In the lab, CoTiO3 (R-3) shows a formation enthalpy of -1207.5 kJ/mol (trigonal, 298 K). r2SCAN+U+rVV10 predicts that cobalt titanate [R-3] has an E<sub>f</sub> of -2.5 eV/atom.
GGA-PBE predicts that HfTaMo<sub>4</sub> [F-43m] has an E<sub>f</sub> of -0.1 eV/atom.
r²SCAN gives Ta<sub>6</sub>CN<sub>2</sub> [P312] an E<sub>f</sub> of -0.9 eV/atom.
r²SCAN predicts that Hf<sub>2</sub>Ti<sub>3</sub>S<sub>2</sub> [C2/m] has an E<sub>f</sub> of -1.0 eV/atom.
r2SCAN+U gives Cs<sub>2</sub>LiCrF<sub>6</sub> [P-3m1] an E<sub>f</sub> of -3.1 eV/atom.
r²SCAN predicts that CsAuO<sub>2</sub> [Cmcm] has an E<sub>f</sub> of -0.9 eV/atom.
HSE predicts that Sr<sub>2</sub>NiH<sub>5</sub> [Pmn2<sub>1</sub>] has an E<sub>f</sub> of -0.5 eV/atom.
r²SCAN predicts that Ba2CuMoO6 [I4/mmm] has an E<sub>f</sub> of -2.4 eV/atom.
r2SCAN+rVV10 gives CsNaRu<sub>2</sub>O<sub>6</sub> [P-31m] an E<sub>f</sub> of -1.4 eV/atom.
r²SCAN predicts that Hf<sub>2</sub>Pd<sub>3</sub> [P4/mmm] has an E<sub>f</sub> of -0.7 eV/atom.
GGA-PBE gives DyMg<sub>4</sub> [P2<sub>1</sub>/m] (nonmagnetic calculation) an E<sub>f</sub> of 0.0 eV/atom.
r2SCAN+D4 gives Si<sub>2</sub>NH<sub>7</sub> [P2<sub>1</sub>] an E<sub>f</sub> of -0.2 eV/atom.